Q: What does r²SCAN-D4/SMD//B3LYP-D4 give for the aqueous cleavage of the Ge-N bond of Ge(OH)3-NHGeH3 (a cluster model of germanium oxynitride) by H2O2 (keeping its O-O bond) (3 additional explicit water molecules, 1 M etchant, associative pathway, not the lowest path found) (remark: this method missed its lab check)?
A: The Gibbs free energy barrier at 25 °C (largest rise from the reactants or any preceding minimum) is 43.9 kJ mol⁻¹.

Task: estimate the PBE0-D3(BJ)/SMD//B3LYP-D4 result for the oxidation of the Si-Si bond in the SiF₃-SiF₃ cluster (a model for silicon) by H₂O₂ in aqueous medium (3 additional explicit waters, etchant concentration 1 mol L⁻¹, via a stepwise oxidation mechanism, not the lowest route located) (remark: this method missed its lab check).
Answer: Gibbs free energy barrier at 25 °C (largest rise from the reactants or any preceding minimum) 14.8 kJ mol⁻¹

Task: estimate the r²SCAN-D4/SMD//B3LYP-D4 result for the cleavage of the B–O bond in the borosilicate glass model cluster B(OH)₂-OSi(OH)₃ by aqueous HF (no additional explicit waters, 1 M etchant, associative pathway) (remark: this method missed its lab check).
Answer: Gibbs free energy barrier at 25 °C (largest rise from the reactants or any preceding minimum) 91.3 kJ mol⁻¹ and per-bond log10 TST rate (rate in s⁻¹) for 1 M etchant at T = 25 °C -3.2

Q: What does PBE0-D3(BJ)/SMD//B3LYP-D4 give for aqueous Ga-N scission with HF₂⁻ as the etching species (Ga(NH₂)₂(NH₃)-NHGa(NH₂)₂(NH₃) cluster for GaN) (1 M etchant, 3 more waters treated explicitly, bond from the metal to the incoming group forms first) (remark: this method missed its lab check; the metal has fewer neighbors than in many solids, so may react far more easily than its film; the metal may hold too few waters; ωB97M-V's barriers on metals are below measured ones; forms with a further bridge, which can be much lower, were left out)?
A: The Gibbs free energy barrier at 25 °C (largest rise from the reactants or any preceding minimum) is 52.4 kJ mol⁻¹ and the per-bond log10 TST rate (rate in s⁻¹) for 1 M etchant at T = 25 °C is 3.6.

Task: estimate the LC-ωPBE-D3(BJ)/SMD//B3LYP-D4 result for the aqueous oxidation of the Si-H bond of SiH2(OH)-H by HO2⁻ (3 further explicit waters, etchant at 1 mol/L, multistep oxidation) (remark: this method missed its lab check).
Answer: Gibbs free energy barrier at 25 °C (largest rise from the reactants or any preceding minimum) 82.8 kJ mol⁻¹ and per-bond log10 TST rate (rate in s⁻¹) for 1 M etchant at T = 25 °C -1.7

Task: estimate the PBE0-D3(BJ)/SMD//B3LYP-D4 result for Hf-N cleavage by aqueous HF₂⁻ etchant on surface-oxidized Hf nitride (surface cluster model HfF₃-NHHf(OH)₃) (1 M etchant, 3 more waters treated explicitly, bond from the metal to the incoming group forms first) (remark: this method missed its lab check; the metal has fewer neighbors than in many solids, so may react far more easily than its film; the metal may hold too few waters; ωB97M-V's barriers on metals are below measured ones; forms with a further bridge, which can be much lower, were left out).
Answer: Gibbs free energy barrier at 25 °C (largest rise from the reactants or any preceding minimum) 71.0 kJ mol⁻¹ and per-bond log10 TST rate (rate in s⁻¹) for 1 M etchant at T = 25 °C 0.3

Task: estimate the ωB97M-V/SMD//B3LYP-D4 result for H2O-mediated scission of the Si-N bond in SiF₂-NH of the SiF₂NH(SiH₂NH)₃ ring (Si3N4 cluster model) in aqueous solution (associative pathway in pure water, 3 extra explicit H2O) (remark: this method missed its lab check; ωB97M-V's Si-N barriers are far below those from measured etch rates).
Answer: Gibbs free energy barrier at 25 °C (largest rise from the reactants or any preceding minimum) 38.8 kJ mol⁻¹ and log10 of the Eyring rate constant per bond (s⁻¹) in pure water at 25 °C 6.0

Q: What does ωB97M-V/C-PCM//B3LYP-D4 give for the cleavage of the Ga–P bond by H₃PO₄ in water for the Ga(OH)₂(H₂O)-PH₂ cluster model of GaP (microsolvated with 1 extra explicit H₂O, c(etchant) = 1 mol L⁻¹, new group adds to the metal first) (remark: this method missed its lab check; the metal has fewer neighbors than in many solids, so may react far more easily than its film; the metal may hold too few waters; ωB97M-V's barriers on metals are below measured ones)?
A: The Gibbs free energy barrier at 25 °C (largest rise from the reactants or any preceding minimum) is 59.6 kJ mol⁻¹ and the per-bond log10 TST rate (rate in s⁻¹) for 1 M etchant at T = 25 °C is 2.3.

Task: estimate the r²SCAN-D4/SMD//B3LYP-D4 result for the cleavage of the Al–O bond by HCl in water for the AlCl₂(H₂O)-OAl(OH)₂(H₂O) cluster model of Al₂O₃ (3 extra explicit H2O, [preassociated etchant] = 1 M, via initial coordination of the entering group to the metal) (remark: this method missed its lab check; the metal has fewer neighbors than in many solids, so may react far more easily than its film; the metal may hold too few waters; ωB97M-V's barriers on metals are below measured ones; forms with a further bridge, which can be much lower, were left out).
Answer: Gibbs free energy barrier at 25 °C (largest rise from the reactants or any preceding minimum) 67.1 kJ mol⁻¹ and per-bond log10 TST rate (rate in s⁻¹) for 1 M preassociated etchant at T = 25 °C 1.0

Task: estimate the DLPNO-CCSD(T)/CBS//B3LYP-D4 plus ωB97M-V/SMD solvation result for Si–Si bond breaking by F⁻ attack on SiF₃-SiH₂OH in water (cluster model for Si) (microsolvated by 3 extra waters, 1 mol/L etchant, associative route) (remark: this method missed its lab check).
Answer: Gibbs free energy barrier at 25 °C (largest rise from the reactants or any preceding minimum) 91.1 kJ mol⁻¹ and per-bond log10 TST rate (rate in s⁻¹) for 1 M etchant at T = 25 °C -3.2

Q: What does r²SCAN-D4/SMD//B3LYP-D4 give for the cleavage of the Si-N bond in Si(NH₂)₂(OH)-NH₂ (Si3N4 cluster model) by aqueous F⁻ in the presence of NH₄⁺ (associative reaction path, 1 M etchant as a preformed complex, 3 added explicit waters) (remark: this method missed its lab check; ωB97M-V's Si-N barriers are far below those from measured etch rates)?
A: The Gibbs free energy barrier at 25 °C (largest rise from the reactants or any preceding minimum) is 29.0 kJ mol⁻¹ and the per-bond log10 TST rate (rate in s⁻¹) for 1 M preassociated etchant at T = 25 °C is 7.7.

Task: estimate the ωB97M-V/C-PCM//B3LYP-D4 result for the aqueous cleavage of the Si-H bond of Si(OSiH3)3-H (a cluster model of silicon's native oxide) by water (helped by ethylenediamine) (microsolvated by 3 extra waters, 1 mol/L etchant, associative route) (remark: this method missed its lab check).
Answer: Gibbs free energy barrier at 25 °C (largest rise from the reactants or any preceding minimum) 59.4 kJ mol⁻¹ and per-bond log10 TST rate (rate in s⁻¹) for 1 M etchant at T = 25 °C 2.4

Task: estimate the ωB97M-V/SMD//B3LYP-D4 result for the aqueous cleavage of the Ga-O bond of Ga(OH)2(H2O)-OIn(OH)2(H2O) (a cluster model of an oxide of In, Ga, Zn or Sn, such as IGZO or ITO) by HF2⁻ (1 M etchant, 3 more waters treated explicitly, bond from the metal to the incoming group forms first) (remark: this method missed its lab check; rough, as its top isn't a saddle; the metal has fewer neighbors than in many solids, so may react far more easily than its film; the metal may hold too few waters; ωB97M-V's barriers on metals are below measured ones; forms with a further bridge, which can be much lower, were left out).
Answer: Gibbs free energy barrier at 25 °C (largest rise from the reactants or any preceding minimum) 37.5 kJ mol⁻¹ and per-bond log10 TST rate (rate in s⁻¹) for 1 M etchant at T = 25 °C 6.2

Task: estimate the LC-ωPBE-D3(BJ)/SMD//B3LYP-D4 result for the aqueous cleavage of the Si-C bond of Si(OH)2-CH2 in the ring Si(OH)2CH2(SiH2CH2) (a cluster model of SiC or SiCO) by water (pure water, 3 explicit water molecules added, direct reaction, no adduct formed) (remark: this method missed its lab check).
Answer: Gibbs free energy barrier at 25 °C (largest rise from the reactants or any preceding minimum) 132.4 kJ mol⁻¹ and log10 of the Eyring rate constant per bond (s⁻¹) in pure water at 25 °C -10.4

Q: What does LC-ωPBE-D3(BJ)/SMD//B3LYP-D4 give for Si–Si bond scission in SiF₃-Si(SiH₃)(GeH₃)₂ (SiGe cluster model) by aqueous F⁻ (microsolvated by 3 extra waters, 1 mol/L etchant, associative route) (remark: this method missed its lab check)?
A: The Gibbs free energy barrier at 25 °C (largest rise from the reactants or any preceding minimum) is 68.2 kJ mol⁻¹ and the per-bond log10 TST rate (rate in s⁻¹) for 1 M etchant at T = 25 °C is 0.8.

Task: estimate the r²SCAN-D4/SMD//B3LYP-D4 result for aqueous Mo-O scission with H₂PO₄⁻ as the etching species (MoO₂(OH)-OMoO₂OH cluster for MoO₃) (1 M etchant, 3 more waters treated explicitly, bond from the metal to the incoming group forms first) (remark: this method missed its lab check; the metal has fewer neighbors than in many solids, so may react far more easily than its film; the metal may hold too few waters; ωB97M-V's barriers on metals are below measured ones; forms with a further bridge, which can be much lower, were left out).
Answer: Gibbs free energy barrier at 25 °C (largest rise from the reactants or any preceding minimum) 37.4 kJ mol⁻¹ and per-bond log10 TST rate (rate in s⁻¹) for 1 M etchant at T = 25 °C 6.2

Task: estimate the PBE0-D3(BJ)/SMD//B3LYP-D4 result for the aqueous-phase attack of the H₂F₃⁻ ion that cleaves the Si–N bond of Si(NH₂)₂(OH)-NH₂ (a cluster representing silicon nitride) (microsolvated by 3 additional waters, etchant at 1 mol L⁻¹, second alternative to the lowest-energy path found, associative mechanism) (remark: this method missed its lab check; ωB97M-V's Si-N barriers are far below those from measured etch rates).
Answer: Gibbs free energy barrier at 25 °C (largest rise from the reactants or any preceding minimum) 31.9 kJ mol⁻¹

Q: What does ωB97M-V/C-PCM//B3LYP-D4 give for the aqueous-phase attack of the OH⁻ ion that cleaves the Si–N bond of Si(NH₂)₂(OH)-NHSiH₃ (a cluster representing silicon nitride) (microsolvated by 6 extra waters, 1 mol/L etchant, associative route) (remark: this method missed its lab check; ωB97M-V's Si-N barriers are far below those from measured etch rates)?
A: The Gibbs free energy barrier at 25 °C (largest rise from the reactants or any preceding minimum) is 59.2 kJ mol⁻¹ and the per-bond log10 TST rate (rate in s⁻¹) for 1 M etchant at T = 25 °C is 2.4.

Task: estimate the r²SCAN-D4/SMD//B3LYP-D4 result for the H₃O⁺-promoted hydrolysis of the Si–N bond of the Si3N4 model cluster SiF₃-NHSiH₃ in water (microsolvated by 4 extra waters, 1 mol/L etchant, associative route) (remark: this method missed its lab check; probably too high, as the hydronium must stay beside the bond; ωB97M-V's Si-N barriers are far below those from measured etch rates).
Answer: Gibbs free energy barrier at 25 °C (largest rise from the reactants or any preceding minimum) 37.0 kJ mol⁻¹ and per-bond log10 TST rate (rate in s⁻¹) for 1 M etchant at T = 25 °C 6.3

Q: What does LC-ωPBE-D3(BJ)/SMD//B3LYP-D4 give for the aqueous cleavage of the Ga-N bond of GaF2(H2O)-NHGa(OH)2(H2O) (a cluster model of GaN) by OH⁻ (3 further explicit waters, etchant at 1 mol/L, hydrolysis) (remark: this method missed its lab check; the metal has fewer neighbors than in many solids, so may react far more easily than its film; the metal may hold too few waters; ωB97M-V's barriers on metals are below measured ones; forms with a further bridge, which can be much lower, were left out)?
A: The Gibbs free energy barrier at 25 °C (largest rise from the reactants or any preceding minimum) is 53.0 kJ mol⁻¹ and the per-bond log10 TST rate (rate in s⁻¹) for 1 M etchant at T = 25 °C is 3.5.

Task: estimate the r²SCAN-D4/SMD//B3LYP-D4 result for the reaction of F⁻ with SiH₃-SiH₃ in water breaking the Si-Si bond (cluster model of Si) (etchant 1 mol dm⁻³, 1 additional explicit solvent water, associative mechanism) (remark: this method missed its lab check; rough, as its top isn't a saddle; with so few waters the barrier may be far off).
Answer: Gibbs free energy barrier at 25 °C (largest rise from the reactants or any preceding minimum) 52.3 kJ mol⁻¹ and per-bond log10 TST rate (rate in s⁻¹) for 1 M etchant at T = 25 °C 3.6

Q: What does ωB97M-V/C-PCM//B3LYP-D4 give for the aqueous cleavage of the Si-N bond of Si(OH)3-N(CH3)SiH3 (a cluster model of SiCN) by water (3 further explicit waters, in pure water, an alternative to the lowest path found, associative path) (remark: this method missed its lab check; ωB97M-V's Si-N barriers are far below those from measured etch rates)?
A: The Gibbs free energy barrier at 25 °C (largest rise from the reactants or any preceding minimum) is 86.5 kJ mol⁻¹.

Task: estimate the r²SCAN-D4/SMD//B3LYP-D4 result for the aqueous oxidation of the Si-Ge bond of SiH2(GeH3)-GeH3 (a cluster model of SiGe) by H2O2 (6 further explicit waters, etchant at 1 mol/L, an alternative to the lowest path found, one-step oxidation) (remark: this method missed its lab check; a structure keeps a stray imaginary mode; ωB97M-V's barriers for Ge and SiGe are far above those from measured etch rates).
Answer: Gibbs free energy barrier at 25 °C (largest rise from the reactants or any preceding minimum) 87.1 kJ mol⁻¹

Task: estimate the PBE0-D3(BJ)/SMD//B3LYP-D4 result for the aqueous cleavage of the Ge-Ge bond of GeH3-GeH3 (a cluster model of germanium) by OH⁻ with N(CH3)4⁺ (3 additional explicit water molecules, 1 M preassociated etchant, direct pathway without adduct formation) (remark: this method missed its lab check; a structure keeps a stray imaginary mode; ωB97M-V's barriers for Ge and SiGe are far above those from measured etch rates).
Answer: Gibbs free energy barrier at 25 °C (largest rise from the reactants or any preceding minimum) 96.1 kJ mol⁻¹ and per-bond log10 TST rate (rate in s⁻¹) for 1 M preassociated etchant at T = 25 °C -4.0

Task: estimate the r²SCAN-D4/SMD//B3LYP-D4 result for the aqueous cleavage of the Ti-N bond of Ti(OOH)(OH)2-NHTi(OH)3 (a cluster model of titanium nitride in peroxide) by HF (1 M etchant, 3 more waters treated explicitly, bond from the metal to the incoming group forms first) (remark: this method missed its lab check; the metal has fewer neighbors than in many solids, so may react far more easily than its film; the metal may hold too few waters; ωB97M-V's barriers on metals are below measured ones; forms with a further bridge, which can be much lower, were left out).
Answer: Gibbs free energy barrier at 25 °C (largest rise from the reactants or any preceding minimum) 14.3 kJ mol⁻¹ and per-bond log10 TST rate (rate in s⁻¹) for 1 M etchant at T = 25 °C 10.3

Task: estimate the r²SCAN-D4/SMD//B3LYP-D4 result for the aqueous oxidation of the Si-Sn bond of SiF3-SnH3 (a cluster model of SiGeSn) by HO2⁻ (3 further explicit waters, etchant at 1 mol/L, a third alternative to the lowest path found, multistep oxidation) (remark: this method missed its lab check; rough, as a constrained structure stands in for a saddle).
Answer: Gibbs free energy barrier at 25 °C (largest rise from the reactants or any preceding minimum) 29.4 kJ mol⁻¹

Task: estimate the ωB97M-V/SMD//B3LYP-D4 result for H₃O⁺-mediated hydrolysis of the Si–O bond of Si(OH)₃-OH in water (microsolvated by 6 extra waters, 1 mol/L etchant, associative route) (remark: this method missed its lab check; probably too high, as the hydronium must stay beside the bond).
Answer: Gibbs free energy barrier at 25 °C (largest rise from the reactants or any preceding minimum) 61.5 kJ mol⁻¹, per-bond log10 TST rate (rate in s⁻¹) for 1 M etchant at T = 25 °C 2.0 and log k2 (Eyring, per bond, k2 in M⁻¹ s⁻¹, 25 °C, infinite dilution) 2.0

Q: What does ωB97M-V/C-PCM//B3LYP-D4 give for aqueous Si-N scission with H₂PO₄⁻ as the etching species (Si(CH₂SiH₃)(OH)₂-NHSiH₃ cluster for SiCN) (microsolvated by 3 extra waters, 1 mol/L etchant, associative route) (remark: this method missed its lab check; ωB97M-V's Si-N barriers are far below those from measured etch rates)?
A: The Gibbs free energy barrier at 25 °C (largest rise from the reactants or any preceding minimum) is 69.2 kJ mol⁻¹ and the per-bond log10 TST rate (rate in s⁻¹) for 1 M etchant at T = 25 °C is 0.7.

Q: What does LC-ωPBE-D3(BJ)/SMD//B3LYP-D4 give for the reaction SiF₃-OAl(OH)₂(H₂O) + HF + H₃O⁺ (aqueous Si–O cleavage, Al silicate cluster model) (associative reaction path, 1 M etchant as a preformed complex, 3 added explicit waters) (remark: this method missed its lab check; the metal has fewer neighbors than in many solids, so may react far more easily than its film; the metal may hold too few waters; forms with a further bridge, which can be much lower, were left out)?
A: The Gibbs free energy barrier at 25 °C (largest rise from the reactants or any preceding minimum) is 51.4 kJ mol⁻¹ and the per-bond log10 TST rate (rate in s⁻¹) for 1 M preassociated etchant at T = 25 °C is 3.8.

Q: What does PBE0-D3(BJ)/SMD//B3LYP-D4 give for the aqueous oxidation of the Si-Si bond of Si(OH)3-SiH2PH2 (a cluster model of phosphorus-doped silicon) by peracetic acid (microsolvated by 3 additional H2O, c(etchant) = 1 mol/L, oxidation in multiple steps) (remark: this method missed its lab check)?
A: The Gibbs free energy barrier at 25 °C (largest rise from the reactants or any preceding minimum) is 75.0 kJ mol⁻¹ and the per-bond log10 TST rate (rate in s⁻¹) for 1 M etchant at T = 25 °C is -0.3.

Task: estimate the ωB97M-V/SMD//B3LYP-D4 result for the aqueous cleavage of the Si-Si bond of Si(OSiH3)(SiH3)(OH)-SiH3 (a cluster model of silicon with oxygen) by F⁻ (3 further explicit waters, etchant at 1 mol/L, associative path) (remark: this method missed its lab check).
Answer: Gibbs free energy barrier at 25 °C (largest rise from the reactants or any preceding minimum) 40.2 kJ mol⁻¹, per-bond log10 TST rate (rate in s⁻¹) for 1 M etchant at T = 25 °C 5.7 and log k2 (Eyring, per bond, k2 in M⁻¹ s⁻¹, 25 °C, infinite dilution) 5.7

Q: What does r²SCAN-D4/SMD//B3LYP-D4 give for aqueous Si-O scission with H₂F₃⁻ as the etching species (Si(OSiH₃)(OH)F-OSiH₃ cluster for SiO₂) (microsolvated by 3 extra waters, 1 mol/L etchant, associative route) (remark: this method missed its lab check)?
A: The Gibbs free energy barrier at 25 °C (largest rise from the reactants or any preceding minimum) is 30.9 kJ mol⁻¹ and the per-bond log10 TST rate (rate in s⁻¹) for 1 M etchant at T = 25 °C is 7.4.